DFT results

## Cu6HfZr2As6 (P-31m)
SG4 results
remark: doubtful: it includes the strain energy of another functional's geometry
Cu2HfAs2–Cu2ZrAs2 mixing energy (P-3m1 endmembers as reference): 0.165 meV atom⁻¹

## Cu6Hf2ZrAs6 (P-31m)
HSE06 results
remark: doubtful: it includes the strain energy of another functional's geometry
Cu2HfAs2–Cu2ZrAs2 mixing energy (P-3m1 endmembers as reference): 0.515 meV atom⁻¹